{"compound": "CaIrNi", "space_group": "C2/m", "system": "neutral iridium on the nickel site (IrNi), 36 atoms/cell", "method": "optB88-vdW", "DOS within ~0.4 eV of EF [states/eV per atom]": 0.732}
{"compound": "La2PtNi3As4", "space_group": "C222", "system": "silver-for-nickel substitution (AgNi) (5-fold site), 1 of 9 replaced", "method": "hybrid DFT (HSE06)", "DOS within ~0.4 eV of EF [states/eV per atom]": 0.309}